Simulation summary

According to LAK on r²SCAN geometries, an O atom (of a hydroxyl; neighbours Zn at 2.01 Å (which has 4 O), Zn at 2.09 Å (4 O), In at 2.24 Å (5 O); H at 0.988 Å; 0.99 Å from the defect) at two interstitial H from a split H2 (charge 0; as one H on metal and a hydroxyl; the metals nearest to either H are Zn at 1.6 Å, Zn at 2.4 Å, Zn at 2.5 Å, In at 2.6 Å and In at 2.7 Å) in amorphous In-Zn-O with In:Zn = 1:5 (remark: such values missed their lab check; a learned potential made the glass; includes a lasting rearrangement of the glass) has an electric quadrupole coupling constant C_Q of the O-17 nucleus of -4.60 MHz and an asymmetry parameter of the nuclear quadrupole interaction of 0.58.
At the r2SCAN level, an N dangling bond bonded to two Si, close to the interface of Si3N4 on polar Al0.25Ga0.75N faces (4.8 Å into the amorphous Si3N4 from interface 2, the N face, (000-1), of Al0.25Ga0.75N against Si3N4, total charge 0, reaction: N-H → bare N + H on a nearby anion) (remark: one path at one site in one model; only H's modes are counted; not checked against measurements) shows a zero-point energy of the transition state minus that of the reactant state, with hydrogen of -0.125 eV, a zero-point correction to the forward migration or reaction barrier for ²H of -0.088 eV, a ZPE correction to the reverse activation energy (H) of -0.142 eV, a ZPE(transition state) − ZPE(final state) for deuterium of -0.101 eV, a ZPE correction to the reaction energy (H) of 0.018 eV and a zero-point energy contribution to ΔE of reaction, with deuterium of 0.012 eV.
According to r2SCAN, GaP (F-43m) with Be replacing 1.56% of the Ga atoms (3.9×10²⁰ cm⁻³) (regularly spaced neutral dopants, constrained to the pristine r2SCAN cell, no SO coupling) (remark: the same calculation in HSE06 missed its lab check) has a calculated band-gap change ΔEg for jellium hole doping of the pure host to the same carrier concentration of 0.012 eV, a hole optical effective mass (undoped host, same hole concentration, jellium background) of 0.441 m0 and a ħω_p (unscreened, undoped host with jellium background, equal hole density) of 1.10 eV.
According to HSE06 on r²SCAN geometries, an O atom (bonded to 2 In and 2 Ga; 2.86 Å from the defect) (the lower in coupling of 2 such) at an O vacancy with one H 3.5 Å away (charge -1; as H on metal; the missing O was bonded to 3 In and 1 Zn; the metals nearest to the vacant site are Zn at 1.5 Å, Zn at 1.7 Å, Zn at 1.8 Å, Zn at 2.4 Å and Zn at 3.2 Å) in amorphous InGaZnO4 (remark: such values missed their lab check; a learned potential made the glass; metals trap two of the electrons, and in HSE06 such forms are almost never as stable as charge +1; includes a lasting rearrangement of the glass) has an electric quadrupole coupling constant C_Q of the O-17 nucleus of -3.21 MHz.
At the rev-vdW-DF2 level, an ordered monolayer of the alcohol C8H18O (R-OH → RO* + H*, R = octyl, H* on a surface anion) on adsorbate-free rutile-type GeO2(110) (packing density 3.74 molecules/nm², 2 per supercell) (remark: not checked against measurements; sensitive to the slab's thickness; protons moved, so the layer isn't quite the equation's product) shows a reaction energy per molecule relative to the uncoated surface and gas-phase molecules (negative = favorable) of -2.03 eV and a reaction energy per unit area relative to the uncoated surface and gas-phase molecules (negative = favorable) of -7.6 eV/nm².
At the rev-vdW-DF2 with HSE06 band edges level, substitutional antimony on the sulfur site (Sb_S) in ordered GeSe0.25S0.75 in P-1, triclinic (chemically ordered alloy, 2i position bonded to 3 germanium atoms at 2.44 Å on average, referenced to the pure elemental phases) (remark: not checked against measurements) shows a defect formation energy E^f for a mid-gap Fermi level of 1.58 eV and a preferred defect charge q with the electron chemical potential at mid-gap of -1 e.
According to r2SCAN, a Zn atom (bonded to 4 O; 3.80 Å from the defect) at an O vacancy (charge 0; the missing O was bonded to 2 Ga and 1 Zn; nearest metals Ga at 1.3 Å, Zn at 1.9 Å, Ga at 2.7 Å, Zn at 2.8 Å and In at 3.4 Å) in a-In–Ga–Zn–O with cation ratio In:Ga:Zn = 2:1:2 (remark: such values missed their lab check; a learned potential made the glass; includes a lasting rearrangement of the glass) has a nuclear quadrupole coupling constant C_Q of ⁶⁷Zn of 28.3 MHz and an asymmetry parameter of the nuclear quadrupole interaction of 0.76.
According to rev-vdW-DF2, the Si-terminated Mo5Si3(110) surface reaction Cp → cyclo[CCHCHCHCH] + H (all species adsorbed) (remark: not checked against measurements) has a reaction energy with each species adsorbed separately of -0.32 eV.